CuAuS (Cmme, no. 67) / HSE06+D3 / net magnetic moment μ 0.00 μ_B/atom
YTh₆Au₃ (P6₃mc, no. 186) / r2SCAN / net magnetic moment μ 0.00 μ_B/atom
KSiBO4 (P63) / PBE / net magnetic moment μ 0.00 μ_B/atom
AgPb4O4Cl (P4/n) / PBE / net magnetic moment μ 0.00 μ_B/atom